Computed values

[PBEsol0] Al2PSb (space group #115), -2% uniaxial strain along [100]: calculated min. direct gap = 1.756 eV